Relaxed structures from a DFT study of Au on Si's site near the interface of pseudomorphic Si0.75Ge0.25 on Si(001)

They can include metastable forms and reference structures, such as a clean host or a free molecule. Learned potentials proposed many of the starting structures, and made any amorphous part.

A periodic cell (AuGe60Si419, charge +1), relaxed in HSE06:
480
Lattice="12.174 12.174 0 -12.174 12.174 0 0 0 32.9198" pbc="T T T"
Si -0.611 1.855 0.686
Ge -1.832 5.476 0.709
Si 1.83 6.684 0.704
Si -6.706 7.925 0.701
Si 5.469 7.927 0.702
Ge -3.055 9.135 0.707
Ge 9.121 9.135 0.708
Ge 0.631 10.308 0.683
Si -7.905 11.564 0.709
Si 4.271 11.566 0.71
Si -4.26 12.773 0.679
Si 7.914 12.774 0.681
Si -0.609 14.029 0.686
Si -9.137 15.204 0.706
Si 3.038 15.206 0.706
Si -5.495 16.461 0.684
Si 6.679 16.464 0.684
Ge -1.83 17.646 0.709
Si 1.83 18.855 0.704
Ge 0.63 22.48 0.685
Si -6.07 6.11 2.049
Si 6.107 6.11 2.047
Ge 0.012 0.025 2.079
Si -1.206 3.633 2.098
Si 2.405 4.849 2.053
Si -2.425 7.31 2.115
Si 1.23 8.479 2.102
Si -7.32 9.737 2.08
Si 4.857 9.74 2.081
Si -3.706 10.979 2.079
Si 8.47 10.98 2.08
Ge 0.015 12.2 2.079
Si -8.515 13.387 2.073
Si 3.662 13.391 2.073
Ge -4.863 14.617 2.075
Ge 7.31 14.62 2.075
Si -1.202 15.806 2.1
Si 2.407 17.023 2.056
Si -2.421 19.482 2.112
Si 1.232 20.649 2.102
Ge 4.249 5.496 3.429
Si -4.266 6.711 3.431
Ge 4.249 17.67 3.436
Si -4.261 18.885 3.428
Si -3.011 3.032 3.47
Si 0.601 4.275 3.452
Si -0.594 7.895 3.469
Si 3.039 9.139 3.458
Si -5.507 10.351 3.451
Si 6.669 10.357 3.453
Ge -1.869 11.569 3.485
Ge 10.305 11.569 3.489
Si -10.309 12.781 3.459
Si 1.867 12.787 3.458
Si -6.704 13.966 3.453
Si 5.47 13.974 3.455
Si -3.007 15.201 3.47
Si 0.606 16.448 3.456
Si -0.591 20.063 3.469
Si 3.04 21.305 3.46
Ge -3.646 4.878 4.848
Si 0 6.077 4.845
Si 3.609 7.321 4.828
Si -4.885 8.517 4.782
Si 7.297 8.519 4.777
Si -1.205 9.711 4.817
Si -9.708 10.969 4.813
Si 2.466 10.979 4.814
Si -6.084 12.172 4.829
Si 6.09 12.182 4.83
Ge -3.636 17.052 4.842
Si 3.61 19.492 4.84
Si -1.2 21.88 4.815
Ge 1.206 2.431 4.859
Si -2.449 13.416 4.886
Si 9.719 13.42 4.884
Ge 1.215 14.608 4.864
Ge -7.304 15.797 4.865
Ge 4.869 15.8 4.877
Si 0.01 18.251 4.852
Si -1.794 5.465 6.243
Si 1.818 6.685 6.208
Ge -6.694 7.881 6.205
Ge 5.48 7.887 6.188
Ge -3.044 9.082 6.192
Ge 0.614 10.378 6.209
Si -7.912 11.607 6.186
Si 4.261 11.628 6.187
Si -4.281 12.807 6.209
Si 7.887 12.823 6.215
Si -5.462 16.421 6.248
Si -1.785 17.635 6.244
Si 1.824 18.855 6.227
Ge -3.037 21.255 6.192
Ge 0.618 22.533 6.212
Si -0.643 1.821 6.263
Si 3.029 3.043 6.27
Si -0.635 13.996 6.264
Si 3.03 15.224 6.288
Si 6.707 16.426 6.266
Si -0.009 0.016 7.629
Si -1.224 3.647 7.624
Si 2.424 4.876 7.598
Si -2.464 7.248 7.605
Si 1.198 8.504 7.558
Ge -7.293 9.786 7.598
Ge 4.886 9.797 7.576
Ge -3.631 10.975 7.613
Ge 8.547 10.985 7.599
Si -0.002 12.203 7.645
Si -8.522 13.387 7.597
Si 3.657 13.4 7.621
Si -4.861 14.606 7.598
Si 7.302 14.613 7.622
Si -1.204 15.821 7.627
Si 2.43 17.052 7.628
Si -6.09 18.225 7.6
Si 6.079 18.224 7.63
Si -2.444 19.422 7.604
Si 1.21 20.672 7.583
Si -6.691 14.007 8.941
Si -4.267 18.82 8.949
Si 0.609 4.265 8.975
Si 4.261 5.442 8.953
Si -4.268 6.647 8.978
Ge -0.632 7.931 8.979
Ge 2.997 9.166 8.962
Si -5.462 10.354 9.001
Si 6.713 10.373 8.979
Si -1.797 11.575 9.032
Si 10.377 11.574 9.027
Si -10.344 12.784 8.963
Si 1.834 12.805 8.991
Si 5.476 14.028 8.986
Si -3.036 15.189 8.973
Si 9.127 15.204 8.996
Si 0.613 16.438 9.004
Si 4.262 17.616 8.996
Ge -0.621 20.088 9.003
Ge 3.006 21.319 9.006
Si 1.235 2.434 10.308
Si 0.005 6.08 10.338
Ge 3.654 7.285 10.344
Ge 7.333 8.517 10.332
Si -7.304 15.8 10.319
Si -3.666 17.011 10.308
Si -3.684 4.841 10.356
Ge -4.859 8.503 10.38
Si -1.218 9.761 10.418
Si -9.801 10.99 10.378
Si 2.376 10.985 10.373
Ge -6.058 12.203 10.373
Ge 6.119 12.199 10.383
Si -2.445 13.388 10.374
Si 9.734 13.389 10.369
Si 1.256 14.626 10.362
Si 4.869 15.817 10.389
Si 0.023 18.249 10.387
Ge 3.657 19.442 10.415
Si -1.225 21.932 10.414
Ge -0.571 1.798 11.743
Ge -1.843 5.518 11.734
Si 1.797 6.7 11.719
Si 5.49 7.901 11.724
Si -9.127 15.193 11.678
Si -5.475 16.399 11.674
Ge -1.866 17.674 11.733
Si -6.676 7.877 11.802
Si -3.039 9.167 11.784
Si 9.124 9.156 11.781
Si 0.618 10.33 11.778
Ge -7.953 11.592 11.768
Ge 4.22 11.565 11.77
Si -4.233 12.812 11.795
Si 7.957 12.803 11.792
Ge -0.58 13.964 11.75
Si 3.047 15.222 11.765
Si 6.693 16.434 11.758
Si 1.804 18.841 11.799
Si 0.602 22.513 11.773
Si 2.491 4.872 12.97
Si -6.116 18.216 12.986
Si -2.476 7.344 13.144
Si 1.253 8.5 13.13
Si -8.574 13.441 13.149
Si 7.351 14.639 13.128
Si -4.865 14.652 13.128
Si -2.538 19.489 13.137
Si 1.215 20.688 13.126
Ge -1.152 3.683 13.171
Ge -7.308 9.719 13.188
Ge 4.885 9.686 13.189
Si -3.651 10.981 13.158
Si 8.527 10.969 13.157
Si 0.018 12.123 13.168
Si 3.623 13.407 13.154
Ge -1.221 15.828 13.18
Si 2.448 17.032 13.155
Si 6.096 18.24 13.164
Si 0.01 24.307 13.166
Si -3.042 3.096 14.541
Si 0.768 4.297 14.52
Au 4.259 5.481 14.528
Si -4.272 6.722 14.532
Ge -0.614 7.946 14.515
Si -1.821 11.556 14.522
Si 10.352 11.555 14.521
Si 1.848 12.705 14.524
Si -10.347 12.751 14.521
Ge 5.496 14.007 14.53
Ge -6.741 14.124 14.536
Si -3.09 15.25 14.542
Si 0.651 16.413 14.527
Si 4.264 17.652 14.531
Si -4.376 18.839 14.523
Ge -0.659 20.099 14.513
Si 3.058 8.991 14.567
Si -5.462 10.401 14.555
Si 6.731 10.352 14.556
Si 3 21.276 14.557
Ge 1.252 2.429 15.921
Si -3.654 4.905 15.91
Ge 0.046 6.079 15.933
Si 7.291 8.511 15.906
Si -4.871 8.552 15.907
Si -1.227 9.772 15.929
Si -9.75 10.943 15.904
Si 2.455 10.879 15.911
Si 6.09 12.149 15.927
Si -6.114 12.214 15.933
Ge -2.459 13.397 15.913
Ge 9.725 13.403 15.912
Ge 1.24 14.563 15.923
Si 4.878 15.856 15.924
Si -3.688 17.059 15.911
Ge 0.013 18.232 15.932
Si 3.653 19.468 15.908
Si -1.239 21.939 15.926
Si 3.674 7.244 16.093
Si -7.319 15.91 16.107
Si -0.609 1.84 17.315
Si -1.835 5.468 17.294
Si -6.695 7.925 17.265
Si 5.514 7.932 17.348
Si -3.047 9.136 17.281
Si 9.118 9.12 17.279
Si 0.61 10.348 17.283
Si 4.259 11.544 17.278
Si -7.933 11.567 17.277
Si -4.301 12.782 17.312
Si 7.883 12.772 17.307
Si -0.617 13.999 17.319
Si 3.082 15.223 17.302
Si 6.704 16.452 17.279
Si -1.863 17.64 17.295
Si 1.86 18.874 17.309
Si 0.6 22.529 17.278
Si 3.042 3.043 17.385
Si 1.83 6.697 17.396
Si -5.443 16.462 17.363
Si -6.085 6.101 18.639
Si -2.432 7.309 18.643
Si -7.307 9.742 18.639
Si 3.662 13.381 18.645
Si 7.297 14.618 18.646
Si 1.221 20.706 18.645
Si 0 0.001 18.653
Si -1.226 3.657 18.669
Si 2.426 4.865 18.733
Si 6.104 6.106 18.711
Si 1.205 8.551 18.693
Si 4.871 9.759 18.686
Si 8.512 10.946 18.651
Si -3.664 10.952 18.655
Si 0.002 12.17 18.657
Si -8.516 13.364 18.69
Si -4.864 14.601 18.692
Si -1.231 15.827 18.662
Si 2.444 17.041 18.66
Si -2.437 19.479 18.651
Si -4.261 6.702 20.005
Si -0.625 7.917 20.03
Si -9.131 9.138 20.009
Si 3.044 9.142 20.037
Si -5.487 10.345 20.013
Si 6.703 10.356 20.036
Si -1.831 11.561 20.012
Si 10.344 11.561 20.007
Si -10.359 12.775 20.032
Si 1.831 12.785 20.01
Si -6.695 13.997 20.04
Si 5.48 13.999 20.013
Si -3.036 15.213 20.041
Si 9.12 15.215 20.017
Si 0.607 16.44 20.01
Si 4.27 17.658 20.012
Si -4.24 18.883 20.049
Si -0.605 20.088 20.005
Si 0.585 4.259 20.054
Si 4.269 5.484 20.055
Si 1.21 2.428 21.392
Si -3.658 4.873 21.37
Si -0.011 6.096 21.394
Si 3.65 7.315 21.397
Si -4.873 8.521 21.373
Si 7.308 8.532 21.397
Si -1.229 9.744 21.384
Si -9.74 10.952 21.384
Si 2.435 10.97 21.387
Si -6.083 12.166 21.387
Si 6.092 12.184 21.385
Si -2.429 13.382 21.385
Si 9.735 13.387 21.372
Si 1.216 14.612 21.369
Si -7.302 15.823 21.399
Si 4.87 15.828 21.37
Si -3.645 17.043 21.392
Si 0.002 18.265 21.371
Si 3.653 19.483 21.368
Si -1.218 21.912 21.369
Si -0.618 1.82 22.742
Si 3.038 3.044 22.746
Si -1.838 5.48 22.742
Si 1.82 6.701 22.747
Si -6.698 7.914 22.732
Si 5.48 7.919 22.75
Si -3.053 9.132 22.741
Si 9.138 9.137 22.745
Si 0.604 10.353 22.737
Si -7.915 11.566 22.741
Si 4.264 11.574 22.741
Si -4.257 12.777 22.743
Si 7.917 12.785 22.743
Si -0.603 13.999 22.737
Si 3.042 15.222 22.729
Si -5.473 16.434 22.75
Si 6.694 16.436 22.733
Si -1.817 17.654 22.741
Si 1.827 18.873 22.73
Si 0.604 22.518 22.737
Si -1.223 3.652 24.097
Si 2.43 4.872 24.101
Si -6.09 6.088 24.091
Si 6.087 6.088 24.103
Si -2.442 7.306 24.099
Si 1.213 8.529 24.101
Si -7.305 9.738 24.095
Si 4.87 9.747 24.101
Si -3.654 10.955 24.105
Si 8.525 10.961 24.103
Si 0 12.176 24.1
Si 12.17 12.17 24.098
Si -8.523 13.391 24.1
Si 3.651 13.4 24.094
Si -4.866 14.604 24.101
Si 7.306 14.613 24.096
Si -1.213 15.825 24.097
Si 2.434 17.046 24.089
Si -2.431 19.479 24.098
Si 1.215 20.694 24.095
Si 4.259 17.653 25.449
Si -3.046 3.044 25.458
Si 0.604 4.263 25.456
Si 4.259 5.479 25.456
Si -4.266 6.695 25.456
Si -0.614 7.915 25.457
Si -9.132 9.132 25.451
Si 3.042 9.136 25.456
Si -5.483 10.347 25.458
Si 6.697 10.35 25.458
Si -1.826 11.567 25.46
Si 10.348 11.567 25.463
Si -10.352 12.784 25.456
Si 1.827 12.787 25.455
Si -6.696 13.999 25.456
Si 5.478 14.003 25.452
Si -3.04 15.215 25.457
Si 0.612 16.437 25.454
Si -4.257 18.869 25.457
Si -0.608 20.087 25.458
Si 1.215 2.438 26.814
Si -3.657 4.868 26.815
Si -0.004 6.089 26.815
Si 3.65 7.307 26.81
Si -4.871 8.521 26.814
Si 7.307 8.522 26.813
Si -1.218 9.741 26.817
Si -9.74 10.958 26.811
Si 2.436 10.962 26.814
Si -6.091 12.173 26.816
Si 6.085 12.177 26.813
Si -2.434 13.393 26.82
Si 9.739 13.395 26.82
Si 1.219 14.613 26.815
Si -7.305 15.825 26.812
Si 4.869 15.828 26.809
Si -3.653 17.04 26.814
Si -0.001 18.26 26.816
Si 3.65 19.479 26.807
Si -1.217 21.913 26.817
Si -0.608 1.831 28.177
Si 3.044 3.046 28.171
Si -1.831 5.476 28.173
Si 1.826 6.699 28.17
Si -6.698 7.91 28.166
Si 5.479 7.91 28.166
Si -3.046 9.133 28.174
Si 9.13 9.132 28.175
Si 0.611 10.351 28.171
Si -7.918 11.567 28.174
Si 4.26 11.568 28.174
Si -4.266 12.783 28.173
Si 7.909 12.784 28.173
Si -0.606 14.004 28.176
Si 3.047 15.22 28.171
Si -5.482 16.431 28.172
Si 6.691 16.433 28.173
Si -1.828 17.647 28.172
Si 1.828 18.872 28.17
Si 0.611 22.523 28.171
Si 0.005 0.002 29.529
Si -1.219 3.655 29.539
Si 2.436 4.874 29.527
Si 6.078 6.084 29.527
Si -2.442 7.302 29.526
Si 1.222 8.526 29.529
Si -7.303 9.735 29.522
Si 4.873 9.736 29.522
Si -3.654 10.96 29.533
Si 8.52 10.96 29.532
Si 0.006 12.176 29.529
Si -8.524 13.396 29.534
Si 3.653 13.396 29.534
Si -4.877 14.605 29.533
Si 7.298 14.607 29.534
Si -1.218 15.827 29.539
Si 2.437 17.047 29.527
Si 6.077 18.258 29.527
Si -2.441 19.474 29.526
Si 1.221 20.698 29.529
Si 0.616 4.266 30.89
Si 4.255 5.48 30.897
Si -4.273 6.697 30.881
Si -0.61 7.909 30.875
Si -9.121 9.125 30.887
Si 3.055 9.125 30.887
Si -5.485 10.349 30.886
Si 6.691 10.349 30.886
Si -1.823 11.574 30.883
Si 10.351 11.574 30.884
Si -10.347 12.784 30.893
Si 1.829 12.784 30.892
Si -6.702 14.001 30.9
Si 5.474 14.002 30.901
Si -3.05 15.212 30.89
Si 9.123 15.214 30.891
Si 0.617 16.439 30.889
Si 4.255 17.654 30.896
Si -4.272 18.869 30.881
Si -0.61 20.081 30.875
Si -3.681 4.868 32.233
Si 0.019 6.099 32.241
Si -4.902 8.515 32.237
Si 7.274 8.515 32.238
Si -1.221 9.735 32.215
Si -9.7 10.96 32.235
Si 2.477 10.961 32.235
Si -3.68 17.039 32.233
Si 0.02 18.271 32.241
Si -1.221 21.909 32.215
Si 1.219 2.438 32.251
Si 3.65 7.304 32.263
Si -6.09 12.17 32.254
Si 6.087 12.171 32.254
Si -2.431 13.392 32.255
Si 9.742 13.393 32.255
Si 1.221 14.612 32.25
Si -7.319 15.828 32.26
Si 4.856 15.829 32.26
Si 3.649 19.477 32.263

A periodic cell (AuGe60Si419, net moment 1 μB), relaxed in HSE06:
480
Lattice="12.174 12.174 0 -12.174 12.174 0 0 0 32.9198" pbc="T T T"
Si -0.611 1.856 0.688
Ge -1.832 5.476 0.711
Si 1.829 6.684 0.705
Si -6.707 7.926 0.702
Si 5.469 7.926 0.703
Ge -3.055 9.135 0.709
Ge 9.121 9.134 0.71
Ge 0.63 10.307 0.685
Si -7.906 11.566 0.71
Si 4.272 11.565 0.71
Si -4.26 12.773 0.682
Si 7.914 12.773 0.682
Si -0.609 14.029 0.688
Si -9.137 15.205 0.708
Si 3.038 15.205 0.707
Si -5.495 16.461 0.686
Si 6.678 16.463 0.685
Ge -1.83 17.647 0.711
Si 1.83 18.856 0.705
Ge 0.63 22.481 0.686
Si -6.07 6.11 2.05
Si 6.107 6.11 2.05
Ge 0.012 0.026 2.082
Si -1.206 3.633 2.1
Si 2.405 4.849 2.056
Si -2.425 7.31 2.117
Si 1.23 8.478 2.105
Si -7.321 9.739 2.08
Si 4.856 9.739 2.083
Si -3.705 10.979 2.081
Si 8.47 10.979 2.082
Ge 0.014 12.2 2.081
Si -8.515 13.389 2.075
Si 3.663 13.389 2.073
Ge -4.863 14.617 2.078
Ge 7.309 14.619 2.077
Si -1.202 15.806 2.103
Si 2.407 17.023 2.056
Si -2.422 19.482 2.115
Si 1.231 20.65 2.103
Ge 4.248 5.496 3.433
Si -4.267 6.711 3.433
Ge 4.248 17.67 3.437
Si -4.262 18.885 3.431
Si -3.011 3.031 3.471
Si 0.601 4.275 3.455
Si -0.594 7.894 3.472
Si -9.135 9.134 3.461
Si 3.039 9.137 3.461
Si -5.509 10.354 3.451
Si 6.669 10.354 3.456
Ge -1.869 11.569 3.489
Ge 10.305 11.569 3.491
Si -10.31 12.783 3.462
Si 1.87 12.784 3.458
Si -6.705 13.968 3.456
Si 5.47 13.971 3.457
Si -3.007 15.202 3.473
Si 0.606 16.449 3.457
Si -0.591 20.065 3.47
Ge -3.647 4.878 4.849
Si 0.001 6.077 4.85
Si 3.609 7.32 4.834
Si -4.888 8.519 4.779
Si 7.296 8.518 4.782
Si -1.203 9.71 4.822
Si -9.708 10.972 4.817
Si 2.467 10.977 4.818
Si -6.085 12.174 4.832
Si 6.089 12.179 4.834
Ge -3.637 17.053 4.847
Si 3.609 19.493 4.84
Si -1.199 21.88 4.818
Ge 1.207 2.433 4.864
Si -2.45 13.417 4.89
Si 9.718 13.419 4.887
Ge 1.218 14.605 4.862
Ge -7.304 15.798 4.871
Ge 4.869 15.798 4.877
Si 0.01 18.252 4.853
Si -1.796 5.465 6.245
Si 1.819 6.683 6.215
Ge -6.696 7.883 6.206
Ge 5.48 7.885 6.196
Ge -3.05 9.085 6.19
Ge 0.618 10.372 6.215
Si -7.913 11.612 6.192
Si 4.261 11.622 6.193
Si -4.285 12.812 6.215
Si 7.886 12.819 6.218
Si -1.784 17.636 6.246
Si 1.824 18.857 6.228
Ge -3.036 21.254 6.195
Ge 0.619 22.537 6.216
Si -0.645 1.822 6.265
Si 3.028 3.046 6.277
Si -0.629 13.993 6.261
Si 3.031 15.222 6.288
Si -5.463 16.424 6.255
Si 6.706 16.424 6.267
Si -0.007 0.021 7.634
Si -1.225 3.648 7.628
Si 2.424 4.877 7.61
Si -2.471 7.252 7.6
Si 1.202 8.5 7.569
Ge -7.293 9.788 7.6
Ge 4.883 9.791 7.587
Ge -3.633 10.977 7.614
Ge 8.545 10.981 7.605
Si 0 12.201 7.646
Si -8.52 13.393 7.607
Si 3.656 13.397 7.622
Si -4.864 14.61 7.608
Si 7.3 14.61 7.625
Si -1.197 15.818 7.622
Si 2.431 17.052 7.626
Si -6.091 18.225 7.612
Si 6.077 18.224 7.627
Si -2.445 19.422 7.608
Si 1.211 20.674 7.585
Si 0.604 4.266 8.981
Si 4.261 5.443 8.968
Si -4.274 6.647 8.975
Ge -0.644 7.931 8.972
Ge 3.003 9.149 8.982
Si -5.463 10.358 9.004
Si 6.715 10.36 8.989
Si -1.797 11.575 9.032
Si 10.376 11.575 9.027
Si -10.346 12.796 8.972
Si 1.835 12.801 8.994
Si -6.695 14.022 8.959
Si 5.475 14.022 8.989
Si -3.025 15.188 8.967
Si 9.123 15.203 8.998
Si 0.617 16.438 9.003
Si 4.261 17.616 8.995
Si -4.263 18.82 8.957
Ge -0.618 20.089 9.005
Ge 3.007 21.325 9.009
Si 1.242 2.446 10.327
Si -0.012 6.086 10.334
Si -7.305 15.812 10.35
Si -3.651 17.004 10.303
Si -3.693 4.841 10.355
Ge 3.655 7.271 10.38
Ge -4.859 8.505 10.379
Ge 7.322 8.505 10.354
Si -1.22 9.76 10.416
Si -9.798 10.999 10.381
Si 2.376 10.979 10.376
Ge -6.057 12.209 10.377
Ge 6.114 12.189 10.386
Si -2.443 13.388 10.372
Si 9.731 13.386 10.371
Si 1.256 14.624 10.361
Si 4.865 15.814 10.388
Si 0.03 18.249 10.387
Ge 3.661 19.444 10.414
Si -1.222 21.935 10.416
Ge -0.579 1.802 11.744
Si 3.032 3.064 11.711
Ge -1.857 5.512 11.732
Si 1.765 6.695 11.715
Si -5.445 16.405 11.672
Ge -1.855 17.679 11.731
Si 5.506 7.849 11.763
Si -6.675 7.882 11.803
Si -3.039 9.165 11.784
Si 9.132 9.154 11.78
Si 0.613 10.331 11.778
Ge 4.22 11.546 11.777
Ge -7.954 11.61 11.775
Si -4.228 12.812 11.796
Si 7.952 12.799 11.793
Ge -0.58 13.966 11.75
Si 3.046 15.217 11.766
Si 6.685 16.432 11.757
Si 1.811 18.843 11.798
Si 0.607 22.519 11.774
Si 2.431 4.908 13.021
Si -6.055 18.175 13.045
Si -2.48 7.341 13.143
Si 1.244 8.5 13.125
Si 7.326 14.629 13.128
Si -4.856 14.651 13.124
Si -2.494 19.501 13.143
Si 1.238 20.698 13.126
Ge -1.2 3.671 13.18
Ge -7.299 9.73 13.187
Ge 4.883 9.66 13.193
Si -3.647 10.98 13.157
Si 8.526 10.964 13.158
Si 0.014 12.124 13.167
Si 3.614 13.395 13.152
Si -8.572 13.465 13.152
Ge -1.217 15.832 13.179
Si 2.45 17.031 13.153
Si 6.094 18.241 13.162
Si 0.012 24.313 13.167
Si -3.077 3.085 14.539
Si 0.702 4.29 14.498
Au 4.258 5.48 14.498
Si -4.275 6.72 14.532
Ge -0.62 7.943 14.515
Si -1.821 11.556 14.522
Si 10.352 11.555 14.52
Si 1.841 12.701 14.525
Si -10.345 12.763 14.521
Ge 5.48 13.997 14.53
Ge -6.731 14.138 14.54
Si -3.084 15.251 14.542
Si 0.654 16.414 14.527
Si 4.263 17.651 14.531
Si -4.312 18.846 14.506
Ge -0.626 20.111 14.51
Si 3.046 8.977 14.571
Si 6.729 10.341 14.556
Si -5.456 10.404 14.557
Si 3.016 21.285 14.556
Ge 1.252 2.448 15.913
Si -3.666 4.9 15.91
Ge 0.027 6.071 15.932
Si 7.293 8.495 15.899
Si -4.869 8.553 15.905
Si -1.229 9.771 15.927
Si 2.451 10.871 15.904
Si -9.747 10.952 15.901
Si 6.087 12.141 15.925
Si -6.111 12.223 15.925
Ge -2.458 13.398 15.912
Ge 9.723 13.402 15.911
Ge 1.239 14.562 15.921
Si 4.873 15.852 15.923
Si -3.664 17.066 15.912
Ge 0.024 18.237 15.932
Si 3.658 19.472 15.907
Si -1.235 21.94 15.925
Si 3.636 7.2 16.07
Si -7.275 15.957 16.08
Si -0.603 1.844 17.308
Si 3.07 3.073 17.348
Si -1.848 5.467 17.294
Si -6.692 7.928 17.265
Si 5.491 7.906 17.314
Si -3.047 9.136 17.281
Si 9.116 9.117 17.273
Si 0.608 10.347 17.282
Si 4.256 11.536 17.274
Si -7.929 11.575 17.273
Si -4.298 12.782 17.311
Si 7.881 12.768 17.305
Si -0.617 13.999 17.319
Si 3.079 15.22 17.302
Si 6.696 16.451 17.28
Si -1.848 17.64 17.296
Si 1.867 18.876 17.31
Si 0.603 22.534 17.275
Si 1.808 6.702 17.396
Si -5.418 16.458 17.363
Si 0.001 0.006 18.65
Si -6.088 6.102 18.64
Si -2.438 7.308 18.645
Si -7.307 9.748 18.635
Si 8.512 10.941 18.648
Si 3.662 13.375 18.641
Si 7.295 14.614 18.644
Si -2.433 19.479 18.648
Si 1.224 20.709 18.643
Si -1.228 3.656 18.666
Si 2.425 4.867 18.72
Si 1.193 8.55 18.694
Si 4.871 9.738 18.665
Si -3.663 10.953 18.653
Si 0.002 12.169 18.655
Si -8.515 13.387 18.668
Si -4.851 14.602 18.692
Si -1.224 15.828 18.664
Si 2.447 17.04 18.661
Si -6.066 18.279 18.699
Si 0.588 4.259 20.045
Si 4.27 5.484 20.043
Si -4.264 6.702 20.006
Si -0.632 7.919 20.032
Si -9.128 9.142 20.006
Si 3.043 9.137 20.027
Si -5.486 10.347 20.011
Si 6.697 10.348 20.025
Si -1.831 11.561 20.011
Si 10.344 11.561 20.003
Si -10.352 12.784 20.019
Si 1.831 12.783 20.008
Si -6.693 14.001 20.029
Si 5.479 13.996 20.01
Si -3.029 15.211 20.043
Si 9.119 15.213 20.014
Si 0.611 16.439 20.012
Si 4.27 17.658 20.013
Si -4.241 18.884 20.041
Si -0.603 20.09 20.003
Si 1.21 2.429 21.387
Si -3.658 4.872 21.368
Si -0.011 6.094 21.389
Si 3.651 7.312 21.39
Si -4.875 8.523 21.373
Si 7.309 8.53 21.392
Si -1.233 9.744 21.386
Si -9.738 10.959 21.376
Si 2.437 10.965 21.381
Si -6.084 12.171 21.38
Si 6.091 12.178 21.378
Si -2.425 13.381 21.387
Si 9.734 13.385 21.369
Si 1.219 14.61 21.368
Si -7.302 15.826 21.391
Si 4.871 15.826 21.369
Si -3.645 17.045 21.388
Si 0.003 18.266 21.37
Si 3.652 19.485 21.367
Si -1.216 21.914 21.367
Si -0.618 1.82 22.737
Si 3.039 3.045 22.74
Si -1.837 5.479 22.738
Si 1.821 6.7 22.742
Si -6.699 7.915 22.732
Si 5.48 7.918 22.744
Si -3.056 9.134 22.742
Si 9.138 9.137 22.741
Si 0.605 10.351 22.734
Si -7.914 11.568 22.736
Si 4.263 11.571 22.737
Si -4.258 12.779 22.739
Si 7.915 12.782 22.738
Si -0.599 13.997 22.738
Si 3.044 15.221 22.729
Si -5.473 16.435 22.744
Si 6.695 16.434 22.732
Si -1.817 17.654 22.738
Si 1.828 18.875 22.729
Si 0.607 22.522 22.731
Si -1.223 3.651 24.094
Si 2.431 4.872 24.097
Si 6.087 6.088 24.099
Si -2.442 7.305 24.097
Si 1.213 8.527 24.097
Si -7.306 9.74 24.093
Si 4.87 9.745 24.098
Si -3.657 10.958 24.104
Si 8.525 10.96 24.101
Si 0.003 12.174 24.099
Si 12.17 12.171 24.096
Si -8.524 13.393 24.096
Si 3.652 13.397 24.092
Si -4.866 14.606 24.097
Si 7.306 14.61 24.093
Si -1.212 15.826 24.095
Si 2.434 17.047 24.088
Si 6.084 18.261 24.09
Si -2.431 19.48 24.095
Si 1.216 20.697 24.092
Si 4.259 17.653 25.449
Si 0.604 4.263 25.453
Si 4.259 5.479 25.453
Si -4.266 6.695 25.454
Si -0.614 7.915 25.454
Si -9.133 9.133 25.45
Si 3.042 9.136 25.453
Si -5.484 10.348 25.458
Si 6.697 10.349 25.456
Si -1.826 11.567 25.458
Si 10.348 11.567 25.461
Si -10.351 12.785 25.453
Si 1.829 12.786 25.455
Si -6.696 13.999 25.453
Si 5.479 14.002 25.451
Si -3.04 15.216 25.454
Si 9.128 15.217 25.455
Si 0.612 16.437 25.453
Si -4.258 18.869 25.454
Si -0.608 20.088 25.455
Si 1.216 2.438 26.813
Si -3.657 4.867 26.813
Si -0.004 6.089 26.813
Si 3.65 7.307 26.808
Si -4.871 8.521 26.812
Si 7.307 8.521 26.812
Si -1.218 9.741 26.815
Si -9.74 10.96 26.81
Si 2.437 10.961 26.813
Si -6.092 12.175 26.815
Si 6.085 12.176 26.812
Si -2.434 13.393 26.818
Si 9.739 13.394 26.818
Si 1.219 14.613 26.813
Si -7.305 15.826 26.81
Si 4.869 15.827 26.808
Si -3.653 17.04 26.812
Si 0 18.261 26.814
Si 3.65 19.48 26.806
Si -1.217 21.913 26.816
Si -0.608 1.832 28.176
Si 3.044 3.046 28.17
Si -1.831 5.476 28.171
Si 1.826 6.699 28.168
Si -6.698 7.91 28.165
Si 5.478 7.91 28.165
Si -3.046 9.133 28.173
Si 9.13 9.132 28.174
Si 0.611 10.35 28.17
Si -7.918 11.568 28.174
Si 4.26 11.568 28.174
Si -4.266 12.783 28.172
Si 7.909 12.783 28.172
Si -0.606 14.004 28.175
Si 3.047 15.22 28.171
Si -5.482 16.432 28.171
Si 6.691 16.432 28.172
Si -1.828 17.648 28.171
Si 1.828 18.873 28.169
Si 0.611 22.524 28.171
Si 0.004 0.003 29.528
Si -1.219 3.655 29.539
Si 2.436 4.874 29.527
Si 6.078 6.083 29.527
Si -2.442 7.302 29.526
Si 1.221 8.525 29.528
Si -7.304 9.735 29.522
Si 4.873 9.735 29.522
Si -3.654 10.96 29.532
Si 8.521 10.96 29.532
Si 0.006 12.176 29.529
Si -8.524 13.396 29.533
Si 3.653 13.396 29.533
Si -4.876 14.606 29.533
Si 7.298 14.606 29.533
Si -1.218 15.827 29.538
Si 2.437 17.048 29.527
Si 6.077 18.258 29.527
Si -2.441 19.474 29.526
Si 1.221 20.699 29.529
Si 0.616 4.266 30.89
Si 4.255 5.48 30.897
Si -4.273 6.697 30.881
Si -0.611 7.908 30.875
Si -9.121 9.125 30.887
Si 3.055 9.125 30.887
Si -5.485 10.35 30.886
Si 6.691 10.348 30.886
Si -1.823 11.574 30.884
Si 10.351 11.574 30.884
Si -10.347 12.785 30.893
Si 1.829 12.784 30.892
Si -6.701 14.002 30.9
Si 5.474 14.001 30.901
Si -3.05 15.213 30.89
Si 9.123 15.214 30.891
Si 0.617 16.439 30.889
Si 4.255 17.654 30.896
Si -4.272 18.869 30.881
Si -0.61 20.081 30.875
Si -3.681 4.867 32.234
Si 0.019 6.099 32.242
Si -4.902 8.515 32.238
Si 7.274 8.514 32.239
Si -1.221 9.735 32.216
Si -9.701 10.961 32.235
Si 2.476 10.96 32.236
Si -3.68 17.039 32.234
Si 0.02 18.271 32.242
Si -1.221 21.909 32.216
Si 1.219 2.439 32.252
Si 3.65 7.304 32.264
Si -6.089 12.171 32.255
Si 6.087 12.17 32.254
Si -2.431 13.392 32.256
Si 9.742 13.393 32.256
Si 1.221 14.612 32.251
Si -7.319 15.828 32.261
Si 4.856 15.828 32.26
Si 3.649 19.478 32.263
